Calculated properties

compound, symmetry, system, functional, remark, result, experimental value
Ru3CoNiAl5, "P4mm, #99", at a pressure of 12 GPa, AM05, -, N(E) within ~0.2 eV of EF 0.537 states/eV per atom, -
Cu5Fe, "Cmmm, #65", -, BLYP, -, N(E) within ~0.2 eV of EF 0.793 states/eV per atom; electron spin polarization in an energy window around EF -66.28 %; maximum site-projected spin moment 2.582 μB, -
RuCu2, P-3m1, -, BLYP, -, N(E) within ~0.2 eV of EF 0.918 states/eV per atom; mean Fermi velocity ⟨vF⟩ 4.111 10⁵ m/s, -
PuRh3, Pm-3m, "+3% biaxial strain in the (110) plane, other dimensions held", DFT (r2SCAN), -, "N(E) within ~0.2 eV of EF 2.708 states/eV per atom; mean Fermi velocity ⟨vF⟩ 1.614 10⁵ m/s; strain energy per atom 38.95 meV per atom; average in-plane normal stress (+ tensile, − compressive) 12.12 GPa", -
HfPdNiAl, P-6m2, -, LAK, -, N(E) within ~0.2 eV of EF 0.530 states/eV per atom, -
Sc6C, P-31m, -, DFT-LDA, -, N(E) within ~0.2 eV of EF 1.670 states/eV per atom, -
Mn3Ge, "Pm-3m, #221", shear strain of +4.5% between the [001] and [110] directions, DFT (PBEsol), -, N(E) within ~0.2 eV of EF 1.135 states/eV per atom; mean Fermi velocity ⟨vF⟩ 1.828 10⁵ m/s; electron spin polarization in an energy window around EF 62.26 %; maximum site-projected spin moment 1.668 μB; strain energy per atom 10.38 meV per atom; τ 6.306 GPa, "unstrained Mn3Ge (D0_19, P63/mmc): ordered moment = 2.4 μB (for Mn, 77 K, composition Mn3.4Ge)"
IrCoPb2, "P4/mmm, #123", -, rSCAN, -, N(E) within ~0.2 eV of EF 0.558 states/eV per atom; mean Fermi velocity ⟨vF⟩ 4.578 10⁵ m/s; electron spin polarization in an energy window around EF -21.23 %; maximum site-projected spin moment 1.686 μB, -
ScNi4Li, "F-43m, #216", with the lattice vectors of ScNi4Cu, DFT (r2SCAN), -, N(E) within ~0.2 eV of EF 0.854 states/eV per atom, -
ScRhPtSn, I-4m2, -, BEEF-vdW, "doubtful: the average over energy may be far from the value at the Fermi level itself, and can even change the other way", N(E) within ~0.2 eV of EF 0.533 states/eV per atom, -
Rh8Ge, I4/mmm, -, hybrid DFT (HSE06), -, N(E) within ~0.2 eV of EF 0.978 states/eV per atom, -
IrGe, "C2/m, #12", -, rVV10, -, N(E) within ~0.2 eV of EF 0.365 states/eV per atom, -
MoSnSSe3, "Cm, #8", with the lattice vectors of HfSnSSe3, r²SCAN+rVV10, -, N(E) within ~0.2 eV of EF 0.394 states/eV per atom, -
Nb3Mo2Al, "P4/mmm, #123", -, WC, -, N(E) within ~0.2 eV of EF 0.605 states/eV per atom, -
Y2Ta2Rh3, "R-3m, #166", -, DFT (PBEsol), -, N(E) within ~0.2 eV of EF 0.833 states/eV per atom, -
InLaS2, R-3m, -, AM05, -, N(E) within ~0.2 eV of EF 0.451 states/eV per atom; mean Fermi velocity ⟨vF⟩ 5.198 10⁵ m/s, -